A B atom (in BClHO; bonded to O and Cl, and to O of the surface) of the adsorbed product of the step O-BCl2* + H2O → O-BCl(OH)* + HCl (earlier: BCl3 binds at O-H and loses Cl as HCl) on α-cristobalite SiO2(101) with 4.9 single silanols per nm² (coverage 0.61 per nm²) was studied in HSE06 ΔSCF on r²SCAN+rVV10 geometries (remark: its lab check passed, but had no case like this; the product may have lower forms), where its E$_B$(B 1s) (adsorbate-free surface E$_{vac}$ = 0, calibrated to one experimental line) equals 199.00 eV.